Simulation summary

Formula  Space group  Functional  ΔH_mix relative to In5Ga3P3Sb5 (Pm) and In5Al3P3Sb5 (Pm) [meV atom⁻¹]
monoclinic In5Al2GaP3Sb5  Pm  DFT (PBEsol)  1.673